adsorbate-free α-Al₂O₃(0001), ordered monolayer of the sulfonic acid C8H18O3S (R-SO3H → RSO3* + H*, R = octyl, H* on a surface anion), surface density 2.56 molecules per nm², 1 in each cell
functional: optB88-vdW on rev-vdW-DF2 geometries
remark: not checked against measurements
per-molecule reaction energy ΔEr (from the uncoated surface and gaseous reactant, ΔEr < 0 favorable): -3.82 eV